Calculated properties

| compound | symmetry | theory | remark | result |
|---|---|---|---|---|
| Zr2InMg | P4/mmm, No. 123 | PET-OMAD-S (machine-learned potential) | without LO-TO splitting | highest-frequency Γ mode without LO–TO splitting 279 cm-1 |
| Nb2WVC4 | P3m1, No. 156 | PBEsol | - | DOS near E_F (about ±0.2 eV) 0.742 states/eV per atom; polycrystalline shear modulus in the Voigt-Reuss-Hill approximation 140.5 GPa; polycrystalline Young's modulus (Hill) 366.7 GPa; C11 527.1 GPa; C12 195.8 GPa; C13 158.3 GPa |